* AgAl₆ (space group R3̄m), substitutional Li on the Ag site (LiAg), 1 in every 4 substituted: LDA N(E) within ~0.4 eV of EF 0.346 states/eV per atom
* (001) MgH₂OCl₂ surface (space group Pnma), film 16.9 angstroms in thickness: r²SCAN E_surf 1.0 J/m2
* (112̄0) RuNi₂Cu surface (space group R3m), film 5.1 angstroms in thickness: GAM (remark: doubtful: it includes the strain energy of another functional's geometry) E_surf 2.2 J/m2
* IrPtGe2 (space group P21/m): WC N(E) within ~0.2 eV of EF 0.164 states/eV per atom
* AlGeO3 (space group P-31m), (10-10) surface, 16.8 Å film: MS-PBEl theoretical bandgap 3.6 eV
* (010) Ga₄N₃As surface (space group Cm), film 8.4 angstroms in thickness: LDA (remark: doubtful: it includes the strain energy of another functional's geometry) E_surf 0.7 J/m2
* (001) CoNi₄ surface (space group I4/m), film 5.2 angstroms in thickness: HSE06 (remark: doubtful: the cells may be in different spin or electronic states, so their differences needn't come from the stated change) electron work function 4.4 eV
* (112̄0) BaAgP surface (space group P6₃/mmc), film 8.9 angstroms in thickness: HSE06 ionization energy 3.5 eV
* Ta₅NbW₃Ru₃ (space group Pm), neutral W vacancy (VW) (site 3 of 3), 24-atom supercell, referenced to the pure elements: GGA-PBEsol formation enthalpy 2.6 eV
* MgZr5Zn4 (space group P4/mmm), (101) surface, 9.7 Å film: r²SCAN+SOC electron work function 3.9 eV
* TaMnFeSn (space group F-43m), (110) surface, 12.9 Å film: LDA (remark: doubtful) electron work function 4.8 eV
* Cd3HgSe4 (space group Pmn21), Ga substituting for Hg, 1 in 4: r²SCAN+rVV10 (remark: doubtful: it includes the strain energy of another functional's geometry) substitutional energy -0.1 eV
* Ba4ZnHgO6 (space group Cc): HSE06 enthalpy of formation -2.1 eV atom⁻¹
* dititanium nitride (Ti₂N) (space group P3̄1m): GGA-PBEsol (remark: without LO-TO splitting) maximum zone-center phonon frequency (no LO-TO splitting) 605 cm⁻¹
* Al₅N₃O₃ (space group Pmm2), substitutional F on the O site (FO) (2-fold site), 1 in every 12 substituted: AM05 (remark: doubtful: it includes the strain energy of another functional's geometry) substitutional energy 1.4 eV
* Mn₂Fe₄PdNi₅ (space group P2/m), neutral Fe vacancy (VFe) (next to 2 Fe, 2 Mn and 8 Ni), calculated in a cell of 24 atoms: GGA-PBEsol N(E) within ~0.4 eV of EF 1.137 states/eV per atom, spin polarization near the Fermi level -2.23 %, total spin magnetic moment of the cell 35.4 Bohr magnetons, maximum local spin moment 3.233 Bohr magnetons
* YSc₂InC (space group P4/mmm): PET-OMAD-S (machine-learned potential) bulk elastic modulus 92 GPa
* Ga₄AlP₃As₂ (space group R3m), substitutional In on the Ga site (InGa) (site 1 of 4), 1 in every 16 substituted: SCAN+rVV10 (remark: doubtful: it includes the strain energy of another functional's geometry) substitutional energy 0.5 eV
* beta-tungsten disilicide, substitutional Y on the W site (YW), 1 in every 9 substituted: AM05 (remark: doubtful: it includes the strain energy of another functional's geometry) substitutional energy 1.3 eV
* Sr₂RuCoSi₂ (space group P4̄m2), neutral Si vacancy (VSi), 24-atom supercell, referenced to the pure elements: OFR2 (remark: doubtful: it includes the strain energy of another functional's geometry) formation enthalpy 3.5 eV
* (100) Au₆Cu₃Ga₂ surface (space group P1̄), film 9.1 angstroms in thickness: HSE06 (remark: doubtful: it includes the strain energy of another functional's geometry) E_surf 1.0 J/m2
* CoNi₂Ga₆ (space group P3̄m1), neutral Co-on-Ni antisite defect (CoNi), 36-atom supercell, referenced to the pure elements: r²SCAN formation enthalpy 0.6 eV
* (010) SnGe₄C surface (space group Cm), film 7.6 angstroms in thickness: PET-OMAD-S (machine-learned potential) E_surf 0.8 J/m2
* LaIr₂O₆ (space group P3̄1m): r²SCAN enthalpy of formation -1.7 eV atom⁻¹